Calculated properties

When melt-quenched amorphous Sb43Se57 is calculated with r²SCAN with HSE06's shift (remark: a learned potential made the glass), the refractive index at 1550 nm is 3.543. When melt-quenched amorphous Ge30As40Se30 (at.%) is calculated with r²SCAN with HSE06's shift (remark: a learned potential made the glass), the refractive index at 1550 nm is 3.554. When melt-quenched amorphous Ge20As26Se54 is calculated with r²SCAN with HSE06's shift (remark: a learned potential made the glass), the refractive index at 1550 nm is 2.758. We ran r²SCAN with HSE06's shift on melt-quenched amorphous In19Sb33Te48 (remark: a learned potential made the glass) and found that its refractive index at 1550 nm is 4.930. We ran r²SCAN with HSE06's shift on amorphous Ge31Se60Te9 (remark: a learned potential made the glass) and found that its refractive index at 1550 nm is 2.618. We ran r²SCAN with HSE06's shift on melt-quenched amorphous Sb34Te50Se16 (remark: a learned potential made the glass) and found that its refractive index at 1550 nm is 4.666. We ran r²SCAN with HSE06's shift on amorphous Si10Te90 (remark: a learned potential made the glass) and found that its refractive index at 1550 nm is 4.551. We ran r²SCAN with HSE06's shift on melt-quenched amorphous As10Te56Se34 (remark: a learned potential made the glass) and found that its refractive index at 1550 nm is 4.284. When melt-quenched amorphous Ge30As15Sb24Se31 is calculated with r²SCAN with HSE06's shift (remark: a learned potential made the glass), the refractive index at 1550 nm is 4.342. We ran r²SCAN with HSE06's shift on melt-quenched amorphous Ge18Te71S11 (remark: a learned potential made the glass) and found that its refractive index at 1550 nm is 4.194. When melt-quenched amorphous Sb33Te67 is calculated with r²SCAN with HSE06's shift (remark: a learned potential made the glass), the refractive index at 1550 nm is 4.986. We ran r²SCAN with HSE06's shift on melt-quenched amorphous Ge22As26P14Se38 (remark: a learned potential made the glass) and found that its refractive index at 1550 nm is 3.162.